Simulation summary

With DFT (r2SCAN), we obtain for Cl on As's site in luzonite Ga3AlAs4 (P-43m) (an ordered alloy) a distance from the Cl atom to its nearest neighbour, Al (charge +2) of 2.38 Å, a displacement of the Cl atom from the lattice site (charge +2) of 0.14 Å, a distance from the Cl atom to its nearest neighbour, Al (charge 0) of 2.26 Å and a displacement of the Cl atom from the lattice site (charge 0) of 0.96 Å.

With DD-RSH-CAM, we obtain for Cl at the P position in cubic ordered In$_{0.25}$Al$_{0.75}$P (P$\bar{4}$3m, No. 215) (chemically ordered alloy) a distance from the Cl atom to its nearest neighbour, Al (charge +2) of 2.61 Å, a displacement of the Cl atom from the lattice site (charge +2) of 0.04 Å, a distance from the Cl atom to its nearest neighbour, Al (charge 0) of 2.31 Å and a displacement of the Cl atom from the lattice site (charge 0) of 1.04 Å.